r²SCAN+U gives MnFeO4 (P2/c) a density of electronic states at ε$_{F}$ of 0.23 per eV per atom.